{"compound": "Sr3ZnGe3Si2", "space_group": "#189", "method": "PBEsol", "average volume per atom [Å³ per atom]": 22.7}